| crystal | system | functional | result |
|---|---|---|---|
| SiH2I2 + HBr → SiH2BrI + HI protolysis transition state in the gas phase | via the spin-singlet route | ωB97X-D3(BJ) | length of the forming H–I bond 2.28 Å; MBO of the forming H–I bond 0.20 |
| the product complex of the gas-phase protolysis MoH(O)2I + H2 → MoH2(O)2 + HI | singlet | ωB97X-D3(BJ) | distance between the H and I atoms that become bonded in the reaction 1.62 Å; hydrogen-iodine bond order from Mayer analysis for the bond that the reaction forms 0.95 |
| MoI4 + HCl → MoClI3 + HI protolysis transition state in the gas phase | along the triplet reaction coordinate | ωB97X-D3(BJ) | length of the forming H–I bond 2.00 Å; MBO of the forming H–I bond 0.37 |